{"formula": "Si3CGe2", "sg": "I-4m2", "xc": "DFT-r2SCAN", "near-Fermi-level density of states (DOS, window half-width ≈ 0.4 eV) [states/eV per atom]": 0.074}
{"formula": "monoclinic Hf1 O8 Ta1 Ti2", "sg": "C2/m, No. 12", "xc": "DFT-PBEsol", "cell volume per atom [Å3/atom]": 11.3}
{"formula": "hexagonal Bi1 Cu2 Sn1", "sg": "P-6m2, No. 187", "xc": "DFT-PBE", "theoretical band gap [eV]": 0.00}
{"formula": "cubic Ag1 Al1 Cu1 Ni1", "sg": "F-43m, No. 216", "case": "neutral Cu monovacancy, supercell of 32 atoms", "xc": "rSCAN", "near-Fermi-level density of states (DOS, window half-width ≈ 0.4 eV) [states/eV per atom]": 0.415}
{"formula": "Ba2HfO4", "sg": "I4/mmm", "case": "neutral Ba interstitial, 35-atom cell, from the pure elements", "xc": "DFT-PBE", "remark": "doubtful", "formation enthalpy [eV]": 5.79}
{"formula": "(11-20)-oriented rhombohedral C1 Se1 Zr2 surface", "sg": "R-3m, No. 166", "case": "d_slab = 6.9 Å", "xc": "DFT-PBE", "remark": "doubtful: it includes the strain energy of another functional's geometry", "surface formation energy [J m⁻²]": 1.78}
{"formula": "Pt3S2Se4", "sg": "P3m1", "case": "neutral S vacancy (site 1 of 2), 36-atom cell, from the pure elements", "xc": "DFT-r2SCAN", "remark": "doubtful: it includes the strain energy of another functional's geometry", "formation enthalpy [eV]": 1.60}
{"formula": "HgTe", "case": "(110) film, about 12 Å thick, with S for the outermost Te", "xc": "revTPSS", "EA [eV]": 5.02}
{"formula": "GaTaTe4", "sg": "P2/m", "case": "sheet, 1 layer", "xc": "DFT (LDA)", "near-Fermi-level density of states (DOS, window half-width ≈ 0.2 eV) [states/eV per atom]": 0.398}
{"formula": "hexagonal Cr1 N2 Zr1", "sg": "P-6m2, No. 187", "xc": "DFT-PBEsol", "cell volume per atom [Å3/atom]": 10.0}
{"formula": "SbAlSe3", "sg": "P3m1", "case": "Ti substituting for Sb, 14.3% Ti", "xc": "HSEsol", "theoretical energy separation between the highest filled and lowest empty states [eV]": 1.377}
{"formula": "trigonal Te", "case": "Se on a lattice site, 1 out of 27", "xc": "DFT-PBE", "theoretical energy separation between the highest filled and lowest empty states [eV]": 0.022}